formula, symmetry, case, functional, calculated energy band gap [eV], measured
Ga3AlP4, Amm2, +1% biaxial strain in the (001) plane, r²SCAN+D3(BJ), 1.80, -
Au2NaClBr2, "P3m1, No. 156", at 2 GPa, HSE03, 0.85, -
SiGeN2O, "Cc, No. 9", +1% uniaxial strain parallel to [100], HSE06@PBE, 5.10, -
MgZnO2, "P3m1, No. 156", "+3% (0001) biaxial strain, out-of-plane dimension fixed", r2SCAN meta-GGA, 2.09, Mg0.5Zn0.5O (alloy): band gap = 4.5 eV (film)
Ag3Sb, "Pmm2, No. 25", -, DFT (PBEsol), 0.00, "Ag3Sb (phase not stated): band gap = 0 eV (metallic, no gap)"
InGaPAs, "Pmm2, No. 25", -, HSE06@PBE, 0.73, -
SrBaHf2O6, "P4/mmm, No. 123", -, HSE06@PBE, 5.45, -
NaTi2O3, "P-3m1, No. 164", -1.2% uniaxial strain parallel to [11-20], DFT (PBE), 0.00, -
BaPbSn2O6, "P4/mmm, No. 123", -, HSE06@PBE, 2.88, -
W2Se3Te, "P3m1, No. 156", ε_biax = +3% in the (0001) plane, r²SCAN+rVV10, 0.48, -
AlB2As3, "P3m1, No. 156", -, HSE06 hybrid DFT, 1.02, -
MgCdS2, "R-3m, No. 166", at 4 GPa, HSE06@PBE, 2.44, -